DFT results

According to RPBE, FeAl (Pm-3m) (in tension along [110], other stresses relaxed) (remark: not checked against measurements; in r2SCAN an instability sets in before the peak) has an engineering strain corresponding to the ideal tensile strength of 27.5 %.
At the GGA-PBEsol level, cubic InAs (indium arsenide) (#216) (tensile loading in the [221] direction, uniaxial stress state) (remark: not checked against measurements) shows an engineering strain corresponding to the ideal tensile strength of 18.8 %.